DFT results

crystal, space group, theory, remark, result
P2Pd2Tb, I4/mmm, "a learned potential, at 300 K with vibrations, on a structure that the potential relaxed and DFT didn't", -, volume at 300 K with vibrations by a learned potential 16.37 Å³ per atom
gold oxychloride, P21/c, r2SCAN+rVV10, without LO-TO splitting, top optical phonon 635 cm⁻¹